Relaxed structures from a DFT study of NbF5 adsorbed on Si-terminated NbSi2(10-12) precovered with 3.3 N(CH3)2 per nm²

They can include metastable forms and reference structures, such as a clean host or a free molecule. Learned potentials proposed many of the starting structures, and made any amorphous part.

A slab (C10F5H30N5Nb28Si60), relaxed in rev-vdW-DF2 with the first 45 atoms held:
138
Lattice="14.3393 0 0 -4.658 10.7008 0 0 0 27.5" pbc="T T F"
Si 10.837 1.617 6
Si 6.56 2.243 6.037
Si -0.275 5.184 6
Si 9.787 5.81 6.037
Si 2.952 8.751 6
Si -1.325 9.377 6.037
Si 13.782 0.504 6.487
Si 2.67 4.071 6.487
Si 5.897 7.638 6.487
Nb 8.364 0.541 6.881
Si 4.105 1.081 6.863
Nb 11.592 4.108 6.881
Si 7.332 4.648 6.863
Nb 0.479 7.674 6.881
Si 10.559 8.215 6.863
Nb 0.284 2.986 7.313
Nb 3.511 6.553 7.313
Nb 6.738 10.12 7.313
Nb 1.702 0.082 7.744
Nb 4.929 3.648 7.744
Nb 8.156 7.215 7.744
Si 9.119 3.031 7.763
Si -1.993 6.598 7.763
Si 1.234 10.165 7.763
Si 12.238 1.901 8.138
Si 1.126 5.468 8.138
Si 4.353 9.035 8.138
Si 6.803 2.023 8.588
Si 2.526 2.649 8.626
Si 10.03 5.59 8.588
Si 5.753 6.216 8.626
Si -1.082 9.157 8.588
Si 8.981 9.783 8.626
Si 9.748 0.911 9.076
Si -1.364 4.478 9.076
Si 1.863 8.045 9.076
Nb 4.331 0.947 9.47
Si 0.071 1.487 9.451
Nb 7.558 4.514 9.47
Si 3.298 5.054 9.451
Nb 10.785 8.081 9.47
Si 6.525 8.621 9.451
Nb 10.589 3.393 9.901
Nb -0.523 6.96 9.901
Nb 2.704 10.526 9.901
Nb 12.01 0.506 10.315
Si 5.077 3.409 10.288
Nb 0.893 4.075 10.282
Si 8.338 7.014 10.335
Nb 4.104 7.634 10.291
Si -2.8 10.564 10.315
Si 8.234 2.282 10.702
Si 11.432 5.853 10.745
Si 0.334 9.411 10.722
Si 2.724 2.443 11.194
Si 12.822 3.089 11.181
Si 5.89 5.995 11.211
Si 1.716 6.624 11.184
Si 9.161 9.595 11.243
Si 4.953 10.196 11.168
Si 5.726 1.314 11.708
Si -2.146 8.435 11.749
Si 8.961 4.897 11.796
Nb 0.336 1.456 11.961
Nb 3.532 4.938 12.007
Nb 6.758 8.531 12.02
Si 10.424 1.857 12.18
Si -0.703 5.451 12.197
Si 2.498 9.021 12.171
Nb 6.549 3.757 12.315
Nb 3.354 0.225 12.382
Nb 9.745 7.373 12.486
Si 12.378 0.479 12.926
Nb 7.955 0.822 12.874
Si 1.16 3.962 12.864
Nb 11.235 4.352 12.918
Si 4.312 7.413 12.911
Nb 0.109 7.943 12.899
Si 4.146 2.655 13.127
Si 7.329 6.277 13.101
Si -3.705 9.975 13.136
Si 8.845 3.163 13.526
Si -2.281 6.759 13.572
Si 5.051 9.703 13.572
Si 0.939 10.346 13.602
Si 1.985 6.264 13.844
Si -0.963 2.994 13.886
F 6.926 5.655 14.588
Nb 7.745 9.189 14.713
F 9.844 9.973 14.738
N 6.69 0.469 14.846
F 9.058 7.675 14.758
N 9.913 3.694 14.899
N -1.232 7.525 14.866
H -1.976 9.518 14.944
H 1.39 1.733 14.976
H 5.786 2.398 14.982
H 10.654 1.69 15.095
H 3.151 3.907 15.242
H 9.245 5.677 15.273
H 2.898 9.284 15.284
H -0.459 5.601 15.354
N -0.364 2.78 15.521
N 2.433 5.872 15.502
C 6.204 1.62 15.633
C -1.713 8.697 15.622
C 10.238 2.494 15.712
F 6.463 8.182 15.716
C 9.517 4.776 15.819
H 4.378 5.062 15.832
C 2.618 10.206 15.803
C 0.823 2.016 15.874
C 3.307 4.777 15.891
C -0.843 6.497 15.855
F 7.508 10.609 15.976
H 7.048 2.06 16.191
H 9.33 2.119 16.22
H 1.791 7.742 16.211
H -2.59 8.441 16.245
H -0.901 9.06 16.277
H 3.521 10.637 16.265
H 0.553 1.089 16.414
H 5.427 1.302 16.353
H 12.497 3.962 16.429
H 1.478 2.62 16.529
H 10.965 2.756 16.486
H 8.663 4.469 16.45
H 10.37 5.013 16.479
H -1.716 6.223 16.476
H -0.064 6.895 16.518
C 2.473 6.933 16.496
H 3.494 7.355 16.602
H 1.887 9.969 16.6
C -1.007 3.311 16.706
H 3.087 4.479 16.932
H -0.283 3.912 17.292
H 12.963 2.5 17.364
H 2.167 6.545 17.486

A slab (C10F5H30N5Nb28Si60), relaxed in rev-vdW-DF2 with the first 45 atoms held:
138
Lattice="14.3393 0 0 -4.658 10.7008 0 0 0 27.5" pbc="T T F"
Si 10.837 1.617 6
Si 6.56 2.243 6.037
Si -0.275 5.184 6
Si 9.787 5.81 6.037
Si 2.952 8.751 6
Si -1.325 9.377 6.037
Si 13.782 0.504 6.487
Si 2.67 4.071 6.487
Si 5.897 7.638 6.487
Nb 8.364 0.541 6.881
Si 4.105 1.081 6.863
Nb 11.592 4.108 6.881
Si 7.332 4.648 6.863
Nb 0.479 7.674 6.881
Si 10.559 8.215 6.863
Nb 0.284 2.986 7.313
Nb 3.511 6.553 7.313
Nb 6.738 10.12 7.313
Nb 1.702 0.082 7.744
Nb 4.929 3.648 7.744
Nb 8.156 7.215 7.744
Si 9.119 3.031 7.763
Si -1.993 6.598 7.763
Si 1.234 10.165 7.763
Si 12.238 1.901 8.138
Si 1.126 5.468 8.138
Si 4.353 9.035 8.138
Si 6.803 2.023 8.588
Si 2.526 2.649 8.626
Si 10.03 5.59 8.588
Si 5.753 6.216 8.626
Si -1.082 9.157 8.588
Si 8.981 9.783 8.626
Si 9.748 0.911 9.076
Si -1.364 4.478 9.076
Si 1.863 8.045 9.076
Nb 4.331 0.947 9.47
Si 0.071 1.487 9.451
Nb 7.558 4.514 9.47
Si 3.298 5.054 9.451
Nb 10.785 8.081 9.47
Si 6.525 8.621 9.451
Nb 10.589 3.393 9.901
Nb -0.523 6.96 9.901
Nb 2.704 10.526 9.901
Nb 12.003 0.5 10.287
Nb 0.88 4.072 10.302
Si 8.309 6.986 10.312
Nb 4.123 7.636 10.315
Si -2.806 10.541 10.297
Si 5.118 3.441 10.353
Si 11.444 5.845 10.725
Si 0.35 9.419 10.707
Si 8.205 2.277 10.754
Si 1.728 6.646 11.145
Si 2.66 2.435 11.202
Si 12.832 3.055 11.186
Si 5.947 6 11.17
Si 9.16 9.567 11.207
Si 4.932 10.198 11.194
Si 8.957 4.864 11.744
Si -2.153 8.431 11.708
Si 5.761 1.314 11.775
Nb 0.308 1.37 12.018
Nb 3.541 4.957 12.017
Nb 6.776 8.552 11.994
Si 10.409 1.875 12.194
Si -0.729 5.443 12.168
Si 2.554 8.959 12.22
Nb 3.324 0.192 12.351
Nb 9.797 7.349 12.393
Nb 6.501 3.851 12.549
Nb 0.085 7.934 12.847
Si 12.278 0.39 12.868
Nb 8.009 0.777 12.928
Si 1.088 3.873 12.919
Nb 11.215 4.372 12.897
Si 4.478 7.469 12.922
Si 4.051 2.671 13.131
Si 7.377 6.325 13.085
Si -3.712 9.781 13.105
Si 0.942 10.279 13.54
Si 8.836 3.179 13.573
Si 1.872 6.165 13.623
Si -2.279 6.771 13.601
Si 13.123 2.736 13.849
Si 5.492 10.147 13.883
F 3.736 2.951 14.797
N -1.174 7.567 14.845
N 6.687 0.098 14.904
N 9.867 3.949 14.873
F 6.171 4.021 14.905
Nb 4.566 5.179 14.858
H 7.897 8.928 14.895
H 9.032 5.908 14.957
H -2.07 9.498 14.989
H 2.906 8.855 15.103
H 0.035 0.403 15.211
H 5.832 2.004 15.27
H -0.318 5.675 15.266
F 2.568 5.947 15.277
H 10.674 2.036 15.358
N -0.772 2.328 15.505
N 6.129 9.914 15.503
C 9.375 5.115 15.633
F 5.46 6.68 15.605
C -1.651 8.717 15.636
C 2.401 9.612 15.715
C 6.205 1.145 15.823
H 1.206 1.598 15.831
C -0.595 6.595 15.793
C 7.338 9.164 15.811
C 0.146 1.266 15.879
C 10.254 2.916 15.859
H -1.498 4.155 16.245
H 10.201 5.524 16.241
H -0.803 9.153 16.19
H 1.503 9.159 16.174
H 8.54 4.829 16.3
H 0.306 7.019 16.264
H 7.099 8.209 16.312
H -2.424 8.4 16.362
H 9.312 0.358 16.464
H 5.397 0.762 16.474
H 7.037 1.488 16.462
H 9.371 2.615 16.454
H 11.004 3.324 16.549
C -0.806 3.356 16.532
H 7.988 9.759 16.479
H 3.068 9.92 16.527
F 4.175 4.56 16.627
H -1.326 6.349 16.587
H 0.197 3.803 16.695
C 5.5 10.408 16.711
H -0.064 0.939 16.913
H 10.886 0.3 17.299
H 5.147 9.581 17.357
H -1.138 2.928 17.497

A slab (C10F5H30N5Nb28Si60), relaxed in rev-vdW-DF2 with the first 45 atoms held:
138
Lattice="14.3393 0 0 -4.658 10.7008 0 0 0 27.5" pbc="T T F"
Si 10.837 1.617 6
Si 6.56 2.243 6.037
Si -0.275 5.184 6
Si 9.787 5.81 6.037
Si 2.952 8.751 6
Si -1.325 9.377 6.037
Si 13.782 0.504 6.487
Si 2.67 4.071 6.487
Si 5.897 7.638 6.487
Nb 8.364 0.541 6.881
Si 4.105 1.081 6.863
Nb 11.592 4.108 6.881
Si 7.332 4.648 6.863
Nb 0.479 7.674 6.881
Si 10.559 8.215 6.863
Nb 0.284 2.986 7.313
Nb 3.511 6.553 7.313
Nb 6.738 10.12 7.313
Nb 1.702 0.082 7.744
Nb 4.929 3.648 7.744
Nb 8.156 7.215 7.744
Si 9.119 3.031 7.763
Si -1.993 6.598 7.763
Si 1.234 10.165 7.763
Si 12.238 1.901 8.138
Si 1.126 5.468 8.138
Si 4.353 9.035 8.138
Si 6.803 2.023 8.588
Si 2.526 2.649 8.626
Si 10.03 5.59 8.588
Si 5.753 6.216 8.626
Si -1.082 9.157 8.588
Si 8.981 9.783 8.626
Si 9.748 0.911 9.076
Si -1.364 4.478 9.076
Si 1.863 8.045 9.076
Nb 4.331 0.947 9.47
Si 0.071 1.487 9.451
Nb 7.558 4.514 9.47
Si 3.298 5.054 9.451
Nb 10.785 8.081 9.47
Si 6.525 8.621 9.451
Nb 10.589 3.393 9.901
Nb -0.523 6.96 9.901
Nb 2.704 10.526 9.901
Nb 12.008 0.498 10.338
Si 5.093 3.435 10.301
Nb 0.892 4.057 10.293
Si 8.349 6.984 10.334
Nb 4.106 7.639 10.296
Si -2.797 10.563 10.311
Si 8.233 2.289 10.74
Si 11.432 5.854 10.714
Si 0.341 9.418 10.71
Si 12.831 3.055 11.142
Si 1.718 6.609 11.123
Si 5.909 6.004 11.184
Si 9.168 9.554 11.187
Si 4.946 10.217 11.156
Si 2.718 2.452 11.279
Si -2.175 8.455 11.735
Si 5.74 1.314 11.781
Si 8.959 4.879 11.784
Nb 0.328 1.408 11.973
Nb 3.545 4.954 11.995
Nb 6.752 8.502 11.966
Si 2.523 9.009 12.135
Si -0.646 5.431 12.169
Nb 3.34 0.194 12.376
Si 10.433 1.839 12.358
Nb 6.559 3.776 12.358
Nb 9.744 7.375 12.497
Nb 11.248 4.38 12.825
Nb 8.001 0.771 12.902
Si 1.118 3.853 12.921
Si 4.359 7.448 12.904
Nb 0.076 7.958 12.877
Si 12.376 0.239 12.973
Si 7.228 6.254 13.213
Si -3.795 9.944 13.188
Si 4.176 2.742 13.26
Si 1.897 6.279 13.51
Si -2.228 6.722 13.465
Si 5.178 9.725 13.641
Si 0.974 10.297 13.581
Si 13.1 2.703 13.727
Si 8.781 3.247 13.675
Nb 8.021 8.756 14.594
F 9.515 7.395 14.738
N -1.217 7.401 14.83
N 6.807 0.143 14.887
H 11.23 4.07 14.946
F 7.003 6.758 14.911
F 9.893 9.931 14.872
N 3.824 2.681 14.976
H -2.093 9.32 15.031
H 3.625 0.595 15.13
H 2.79 8.811 15.079
H -0.431 5.448 15.161
F 5.917 9.428 15.211
H 6.128 2.11 15.293
N 9.109 3.932 15.257
H 4.365 4.693 15.28
H 11.194 1.683 15.545
N 13.152 2.493 15.476
H 2.176 1.492 15.635
C 3.278 1.512 15.64
C 10.405 4.476 15.597
H 10.409 5.578 15.608
C -0.701 6.346 15.733
C -1.723 8.508 15.664
C 2.617 9.697 15.703
C 6.567 1.258 15.817
H 0.756 3.238 15.761
C 3.87 3.869 15.814
H 7.108 3.992 15.919
H 2.857 4.215 16.104
C 12.108 1.739 16.157
H 3.555 9.969 16.212
H 7.529 1.557 16.262
C -0.034 2.716 16.32
C 8.116 4.229 16.282
H 0.194 6.718 16.258
H -2.54 8.17 16.326
H -0.896 8.903 16.279
H 12.432 0.704 16.378
H 8.129 5.302 16.537
H -1.469 6.074 16.481
F 8.006 8.885 16.522
H 1.858 9.445 16.468
H 5.891 0.945 16.636
H 10.742 4.128 16.595
H 3.621 1.462 16.69
H 0.378 1.763 16.709
H 4.432 3.663 16.746
H 11.853 2.219 17.122
H -0.306 3.339 17.195
H 8.317 3.652 17.206

A slab (C10F5H30N5Nb28Si60), relaxed in rev-vdW-DF2 with the first 45 atoms held:
138
Lattice="14.3393 0 0 -4.658 10.7008 0 0 0 27.5" pbc="T T F"
Si 10.837 1.617 6
Si 6.56 2.243 6.037
Si -0.275 5.184 6
Si 9.787 5.81 6.037
Si 2.952 8.751 6
Si -1.325 9.377 6.037
Si 13.782 0.504 6.487
Si 2.67 4.071 6.487
Si 5.897 7.638 6.487
Nb 8.364 0.541 6.881
Si 4.105 1.081 6.863
Nb 11.592 4.108 6.881
Si 7.332 4.648 6.863
Nb 0.479 7.674 6.881
Si 10.559 8.215 6.863
Nb 0.284 2.986 7.313
Nb 3.511 6.553 7.313
Nb 6.738 10.12 7.313
Nb 1.702 0.082 7.744
Nb 4.929 3.648 7.744
Nb 8.156 7.215 7.744
Si 9.119 3.031 7.763
Si -1.993 6.598 7.763
Si 1.234 10.165 7.763
Si 12.238 1.901 8.138
Si 1.126 5.468 8.138
Si 4.353 9.035 8.138
Si 6.803 2.023 8.588
Si 2.526 2.649 8.626
Si 10.03 5.59 8.588
Si 5.753 6.216 8.626
Si -1.082 9.157 8.588
Si 8.981 9.783 8.626
Si 9.748 0.911 9.076
Si -1.364 4.478 9.076
Si 1.863 8.045 9.076
Nb 4.331 0.947 9.47
Si 0.071 1.487 9.451
Nb 7.558 4.514 9.47
Si 3.298 5.054 9.451
Nb 10.785 8.081 9.47
Si 6.525 8.621 9.451
Nb 10.589 3.393 9.901
Nb -0.523 6.96 9.901
Nb 2.704 10.526 9.901
Nb 12.015 0.496 10.338
Si 5.08 3.421 10.31
Nb 0.891 4.067 10.284
Si 8.335 6.995 10.338
Nb 4.104 7.633 10.282
Si -2.797 10.563 10.317
Si 8.22 2.287 10.725
Si 11.432 5.846 10.75
Si 0.329 9.415 10.71
Si 2.731 2.446 11.21
Si 12.813 3.078 11.191
Si 5.911 6.007 11.189
Si 1.724 6.601 11.172
Si 9.183 9.577 11.215
Si 4.949 10.219 11.158
Si 5.722 1.334 11.743
Si 8.968 4.88 11.767
Si -2.162 8.427 11.77
Nb 0.33 1.445 11.97
Nb 3.55 4.932 12.006
Nb 6.751 8.526 11.991
Si 2.485 9.018 12.13
Si 10.432 1.838 12.228
Si -0.705 5.435 12.19
Nb 3.356 0.216 12.386
Nb 6.534 3.784 12.397
Nb 9.734 7.361 12.492
Nb 7.978 0.78 12.876
Si 1.193 3.964 12.872
Nb 11.227 4.348 12.925
Si 4.312 7.478 12.86
Nb 0.111 7.937 12.866
Si 12.382 0.37 12.971
Si -3.707 9.973 13.125
Si 4.106 2.657 13.19
Si 7.231 6.272 13.215
Si 8.809 3.153 13.545
Si -2.252 6.731 13.587
Si 0.947 10.324 13.576
Si 5.114 9.712 13.656
Si 2.178 6.463 13.824
Si -0.985 2.961 13.865
F 9.3 7.631 14.717
Nb 7.833 8.998 14.678
F 9.922 9.906 14.725
N -1.169 7.538 14.841
N 6.703 0.317 14.872
N 9.888 3.687 14.909
F 6.975 6.861 14.901
H -1.963 9.512 14.944
H 1.254 1.595 15.091
H 5.871 2.267 15.068
H 10.81 1.767 15.181
H 9.038 5.603 15.218
H 2.765 9.046 15.223
H -0.405 5.615 15.29
F 5.723 9.207 15.289
N -0.463 2.743 15.531
N 2.685 5.991 15.458
H 1.305 4.401 15.604
H 4.287 7.372 15.619
C -1.641 8.704 15.612
C 6.247 1.451 15.697
C 10.224 2.504 15.745
C 9.395 4.753 15.798
C -0.632 6.557 15.805
C 2.547 9.964 15.785
C 0.621 1.863 15.949
H 2.997 3.948 15.93
H 4.738 5.677 15.928
H 9.304 2.015 16.115
C 2.239 4.753 16.06
C 3.935 6.432 16.058
F 7.783 10.305 16.087
H -0.804 9.094 16.218
H 7.095 1.836 16.289
H 12.427 4.024 16.348
H 0.294 6.946 16.257
H -2.475 8.428 16.283
H 3.467 10.308 16.285
H 0.225 0.937 16.398
H 5.445 1.136 16.391
H 8.571 4.386 16.439
H 10.216 5.103 16.448
H 10.799 2.827 16.618
H -1.373 6.357 16.601
H 1.787 9.727 16.554
H 1.25 2.371 16.702
C -1.128 3.332 16.677
H 2.07 4.884 17.146
H 3.797 6.598 17.143
H 12.769 2.556 17.33
H -0.4 3.9 17.289

A slab (C10F5H30N5Nb28Si60), relaxed in rev-vdW-DF2 with the first 45 atoms held:
138
Lattice="14.3393 0 0 -4.658 10.7008 0 0 0 27.5" pbc="T T F"
Si 10.837 1.617 6
Si 6.56 2.243 6.037
Si -0.275 5.184 6
Si 9.787 5.81 6.037
Si 2.952 8.751 6
Si -1.325 9.377 6.037
Si 13.782 0.504 6.487
Si 2.67 4.071 6.487
Si 5.897 7.638 6.487
Nb 8.364 0.541 6.881
Si 4.105 1.081 6.863
Nb 11.592 4.108 6.881
Si 7.332 4.648 6.863
Nb 0.479 7.674 6.881
Si 10.559 8.215 6.863
Nb 0.284 2.986 7.313
Nb 3.511 6.553 7.313
Nb 6.738 10.12 7.313
Nb 1.702 0.082 7.744
Nb 4.929 3.648 7.744
Nb 8.156 7.215 7.744
Si 9.119 3.031 7.763
Si -1.993 6.598 7.763
Si 1.234 10.165 7.763
Si 12.238 1.901 8.138
Si 1.126 5.468 8.138
Si 4.353 9.035 8.138
Si 6.803 2.023 8.588
Si 2.526 2.649 8.626
Si 10.03 5.59 8.588
Si 5.753 6.216 8.626
Si -1.082 9.157 8.588
Si 8.981 9.783 8.626
Si 9.748 0.911 9.076
Si -1.364 4.478 9.076
Si 1.863 8.045 9.076
Nb 4.331 0.947 9.47
Si 0.071 1.487 9.451
Nb 7.558 4.514 9.47
Si 3.298 5.054 9.451
Nb 10.785 8.081 9.47
Si 6.525 8.621 9.451
Nb 10.589 3.393 9.901
Nb -0.523 6.96 9.901
Nb 2.704 10.526 9.901
Nb 0.897 4.066 10.304
Si 8.305 6.994 10.294
Nb 4.114 7.633 10.287
Nb 12 0.517 10.353
Si 5.12 3.431 10.372
Si -2.779 10.567 10.352
Si 8.197 2.291 10.743
Si 11.439 5.849 10.704
Si 0.326 9.419 10.727
Si 2.689 2.38 11.211
Si 12.842 3.081 11.152
Si 5.935 5.97 11.198
Si 1.694 6.638 11.152
Si 9.169 9.594 11.214
Si 4.97 10.207 11.215
Si 5.764 1.263 11.732
Si 8.959 4.887 11.701
Si -2.132 8.439 11.696
Nb 3.516 5.026 11.943
Nb 0.33 1.405 11.974
Nb 6.781 8.528 12.033
Si 10.398 1.862 12.133
Si 2.574 8.965 12.105
Si -0.735 5.391 12.157
Nb 9.769 7.349 12.357
Nb 3.381 0.181 12.541
Nb 6.527 3.768 12.58
Nb 0.07 7.865 12.835
Nb 7.997 0.818 12.945
Si 1.159 3.894 12.907
Nb 11.185 4.366 12.851
Si 4.347 7.395 12.89
Si 7.402 6.262 13.076
Si 3.951 2.965 13.16
Si -3.782 9.844 13.209
Si 7.988 10.598 13.303
Si 12.602 2.252 13.422
Si 8.896 3.21 13.484
Si -2.336 6.749 13.517
Si 1.121 9.932 13.692
Si 2.008 6.319 13.794
Si 4.993 9.6 13.851
Nb 5.487 1.516 14.625
F 3.612 0.451 14.699
N 9.402 10.111 14.738
F 6.355 3.421 14.786
N 9.891 3.888 14.849
F 3.688 2.867 14.86
N -1.235 7.298 14.853
F 7.488 1.161 15.047
H 0.492 1.384 14.988
H 9.023 5.822 14.991
H 8.6 8.17 14.979
H -0.567 5.286 15.12
H -2.053 9.236 15.131
H 6.233 7.342 15.21
H 10.597 1.92 15.261
N 2.224 6.204 15.528
N 5.256 9.19 15.536
C 0.153 0.536 15.601
C 9.377 5.018 15.648
C 9.037 8.97 15.594
H 2 4.118 15.733
C -0.894 6.146 15.72
H 2.386 8.308 15.708
C -1.606 8.429 15.721
C 10.36 2.85 15.795
C 5.797 7.934 16.028
H 9.918 8.581 16.129
H 0.994 0.218 16.239
H 9.053 0.285 16.229
H 13.655 0.862 16.241
H -0.711 8.839 16.216
H 11.268 3.204 16.311
H 8.546 4.691 16.299
C 2.283 4.994 16.327
H 10.193 5.42 16.273
H -1.779 5.848 16.315
C 2.291 7.41 16.336
H 8.287 9.296 16.331
H -0.093 6.428 16.411
F 5.323 1.478 16.534
H 9.573 2.638 16.54
H 5.021 7.316 16.513
H -2.32 8.098 16.5
C 4.896 10.095 16.618
H 3.296 4.816 16.736
H 6.585 8.117 16.782
H 3.159 7.37 17.017
H 1.395 7.537 16.978
H 1.583 5.068 17.183
H 5.795 10.402 17.191
H 4.207 9.603 17.33

A slab (C10F5H30N5Nb28Si60), relaxed in rev-vdW-DF2 with the first 45 atoms held:
138
Lattice="14.3393 0 0 -4.658 10.7008 0 0 0 27.5" pbc="T T F"
Si 10.837 1.617 6
Si 6.56 2.243 6.037
Si -0.275 5.184 6
Si 9.787 5.81 6.037
Si 2.952 8.751 6
Si -1.325 9.377 6.037
Si 13.782 0.504 6.487
Si 2.67 4.071 6.487
Si 5.897 7.638 6.487
Nb 8.364 0.541 6.881
Si 4.105 1.081 6.863
Nb 11.592 4.108 6.881
Si 7.332 4.648 6.863
Nb 0.479 7.674 6.881
Si 10.559 8.215 6.863
Nb 0.284 2.986 7.313
Nb 3.511 6.553 7.313
Nb 6.738 10.12 7.313
Nb 1.702 0.082 7.744
Nb 4.929 3.648 7.744
Nb 8.156 7.215 7.744
Si 9.119 3.031 7.763
Si -1.993 6.598 7.763
Si 1.234 10.165 7.763
Si 12.238 1.901 8.138
Si 1.126 5.468 8.138
Si 4.353 9.035 8.138
Si 6.803 2.023 8.588
Si 2.526 2.649 8.626
Si 10.03 5.59 8.588
Si 5.753 6.216 8.626
Si -1.082 9.157 8.588
Si 8.981 9.783 8.626
Si 9.748 0.911 9.076
Si -1.364 4.478 9.076
Si 1.863 8.045 9.076
Nb 4.331 0.947 9.47
Si 0.071 1.487 9.451
Nb 7.558 4.514 9.47
Si 3.298 5.054 9.451
Nb 10.785 8.081 9.47
Si 6.525 8.621 9.451
Nb 10.589 3.393 9.901
Nb -0.523 6.96 9.901
Nb 2.704 10.526 9.901
Nb 12.012 0.513 10.307
Si 5.076 3.421 10.296
Nb 0.891 4.057 10.305
Si 8.32 7.012 10.308
Nb 4.12 7.635 10.294
Si -2.793 10.553 10.3
Si 8.227 2.288 10.713
Si 11.446 5.843 10.732
Si 0.337 9.424 10.711
Si 1.718 6.595 11.129
Si 4.938 10.171 11.121
Si 2.711 2.439 11.236
Si 12.828 3.065 11.229
Si 9.164 9.572 11.199
Si 5.919 6.029 11.295
Si 5.703 1.327 11.723
Si 8.981 4.883 11.746
Si -2.171 8.457 11.705
Nb 0.316 1.365 12
Nb 3.532 4.935 12.029
Nb 6.771 8.54 11.99
Si 10.4 1.916 12.197
Si -0.719 5.49 12.2
Si 2.534 9.046 12.201
Nb 6.556 3.77 12.349
Nb 3.333 0.217 12.38
Nb 9.796 7.356 12.376
Si 12.286 0.44 12.923
Nb 7.95 0.85 12.891
Si 1.088 3.934 12.922
Nb 11.23 4.369 12.938
Si 4.398 7.522 12.916
Nb 0.064 7.994 12.887
Si -3.775 9.771 13.139
Si 4.149 2.66 13.174
Si 7.356 6.303 13.285
Si 2.03 6.474 13.524
Si 5.325 10.115 13.508
Si 8.791 3.25 13.596
Si -2.31 6.802 13.605
Si 0.932 10.349 13.594
Si -1.02 2.747 13.933
N -1.209 7.628 14.836
N 6.716 0.337 14.873
N 9.932 3.922 14.871
H 1.363 1.083 14.998
N 6.899 6.356 14.973
H -2.111 9.551 15.02
H 6.085 4.419 15.071
H 2.917 9.102 15.148
H 10.54 1.902 15.185
H 5.765 2.214 15.151
H 1.734 2.809 15.188
H -0.349 5.738 15.191
H 9.369 5.96 15.151
H 7.744 8.266 15.25
C 1.203 1.952 15.641
C 6.1 5.357 15.649
C 6.261 1.437 15.744
C 9.656 5.085 15.738
C -1.682 8.764 15.651
C 2.643 9.985 15.741
N -0.251 2.253 15.774
C 10.33 2.809 15.761
H 5.045 5.685 15.767
C -0.623 6.634 15.756
C 7.079 7.56 15.767
F 11.822 0.184 15.903
H 6.112 8.075 15.951
F 9.707 10.104 16.06
H 0.392 4.236 16.19
H 0.282 7.05 16.23
H -0.825 9.192 16.2
H 3.55 10.378 16.23
H 7.13 1.882 16.256
H 11.225 3.097 16.323
H 10.576 5.324 16.299
H -2.45 8.438 16.376
H 5.55 1.065 16.505
H 9.527 2.59 16.491
H 8.857 4.851 16.466
H -1.349 6.36 16.545
H 1.916 9.684 16.518
H 1.642 1.764 16.633
C -0.309 3.492 16.6
H -1.32 3.915 16.608
H 6.503 5.143 16.658
H 7.521 7.314 16.751
Nb 13.241 0.491 17.133
H -0.005 3.278 17.635
F 12.187 1.835 17.951
F 0.348 0.946 18.274
F 8.047 9.785 18.257
